First-principles data

| formula | space group | case | theory | remark | result |
|---|---|---|---|---|---|
| Al$_4$Cu$_2$Ni$_3$Pt | P3m1 | (11-20)-oriented surface, 8.0 Å film | DFT (PBEsol) | - | DOS within ~0.2 eV of E$_F$ 0.520 states/eV per atom |
| La$_4$STe$_3$ | R-3m | - | N12 | - | DOS within ~0.2 eV of E$_F$ 0.855 states/eV per atom |
| CaGe$_2$In$_2$ | P-3m1 | (11-20)-oriented surface, 6.6 Å film | r²SCAN+D3(BJ)-ATM | - | DOS within ~0.2 eV of E$_F$ 0.283 states/eV per atom |
| AgCu$_6$ | Immm | (110)-oriented surface, 6.3 Å film | DFT-LDA | - | DOS within ~0.2 eV of E$_F$ 0.334 states/eV per atom |
| C$_2$Hf$_3$N$_3$Ti$_2$ | Imm2 | (010)-oriented surface, 8.9 Å film | HSE12 | doubtful | DOS within ~0.2 eV of E$_F$ 0.154 states/eV per atom |
| NSc$_2$ | R-3m | (11-20)-oriented surface, 8.0 Å film | r2SCAN meta-GGA | - | DOS within ~0.2 eV of E$_F$ 0.971 states/eV per atom |
| Ba$_5$Sr$_2$ | R-3m | (11-20)-oriented surface, 6.8 Å film | r2SCAN meta-GGA | - | DOS within ~0.2 eV of E$_F$ 1.306 states/eV per atom |
| Cu3Au-type Ir$_3$Ti | - | (111)-oriented surface, 6.6 Å film | r2SCAN meta-GGA | - | DOS within ~0.2 eV of E$_F$ 1.067 states/eV per atom |
| Ti4TaRu5 | P4/mmm | (110) surface, 8.7 Å film | r2SCAN meta-GGA | - | DOS within ~0.2 eV of E$_F$ 0.666 states/eV per atom |
| Ru2Co | P-3m1 | - | optB88-vdW | - | DOS within ~0.2 eV of E$_F$ 1.350 states/eV per atom; average v$_F$ 3.978 10⁵ m/s; spin polarization near the Fermi level -1.21 %; largest local spin magnetic moment μ$_{spin}$ 0.757 μ_B |
| Ti2NbRh3 | P4/mmm | (110) surface, 4.1 Å film | r2SCAN meta-GGA | - | DOS within ~0.2 eV of E$_F$ 1.082 states/eV per atom |
| Pb$_6$S$_5$ | C2/m | (110)-oriented surface, 11.8 Å film | HSE03 | - | DOS within ~0.2 eV of E$_F$ 0.219 states/eV per atom |
| VWMoGe6 | Fmm2 | (100) surface, 9.3 Å film | MS0 | - | DOS within ~0.2 eV of E$_F$ 0.548 states/eV per atom; spin polarization near the Fermi level -10.34 %; largest local spin magnetic moment μ$_{spin}$ 2.159 μ_B |
| Co$_3$Fe | R-3m | (11-20)-oriented surface, 4.9 Å film | r2SCAN meta-GGA | - | DOS within ~0.2 eV of E$_F$ 0.732 states/eV per atom; spin polarization near the Fermi level -56.90 %; largest local spin magnetic moment μ$_{spin}$ 3.240 μ_B |
| MoTe$_4$Zr | Cm | 2D sheet, 2 layers | rev-vdW-DF2 | doubtful: the average over energy may be far from the value at the Fermi level itself, and can even change the other way | DOS within ~0.2 eV of E$_F$ 0.664 states/eV per atom |
| AuZr$_8$ | I4/mmm | (101)-oriented surface, 11.6 Å film | r²SCAN+SOC | - | DOS within ~0.2 eV of E$_F$ 1.247 states/eV per atom |
| niobium(II) oxide | Pm-3m | (110)-oriented surface, 3.9 Å film | DFT (PBEsol) | - | DOS within ~0.2 eV of E$_F$ 0.821 states/eV per atom |
| Cu$_8$Si | I4/mmm | - | DFT-LDA | - | DOS within ~0.2 eV of E$_F$ 0.279 states/eV per atom |
| NbCu2 | P6/mmm | (11-20) surface, 10.6 Å film | N12 | - | DOS within ~0.2 eV of E$_F$ 0.766 states/eV per atom |
| Fe5Ge | P-3m1 | (11-20) surface, 6.0 Å film | r2SCAN meta-GGA | - | DOS within ~0.2 eV of E$_F$ 0.618 states/eV per atom; spin polarization near the Fermi level -35.48 %; largest local spin magnetic moment μ$_{spin}$ 2.958 μ_B |
| AgGaLaSc | F-43m | (110)-oriented surface, 10.1 Å film | r²SCAN+SOC | - | DOS within ~0.2 eV of E$_F$ 0.811 states/eV per atom |
| Au$_8$In | C2/m | (100)-oriented surface, 4.3 Å film | DFT (PBEsol) | doubtful | DOS within ~0.2 eV of E$_F$ 0.275 states/eV per atom |
| Mo$_3$Nb$_2$ | R-3m | (10-11)-oriented surface, 11.2 Å film | HSE06 hybrid DFT | - | DOS within ~0.2 eV of E$_F$ 0.579 states/eV per atom |
| Si$_6$VW$_2$ | Immm | (010)-oriented surface, 15.6 Å film | r²SCAN+rVV10 | - | DOS within ~0.2 eV of E$_F$ 0.514 states/eV per atom |